Task: estimate the LAK on r2SCAN geometries result for an O atom (bonded to 1 In, 1 Ga and 1 Zn; to 2 In, 1 Ga and 1 Zn without the defect; 3.58 Å from the defect) at an O vacancy (charge +2; the missing O was bonded to 1 In, 1 Ga and 1 Zn; nearest metals Zn at 2.3 Å, Zn at 2.8 Å, Ga at 3.0 Å, Ga at 3.0 Å and In at 3.2 Å) in amorphous phase of InGaZnO4 (3 K/ps quench) (remark: such values missed their lab check; a learned potential made the glass).
Answer: ¹⁷O quadrupolar coupling constant C_Q 3.43 MHz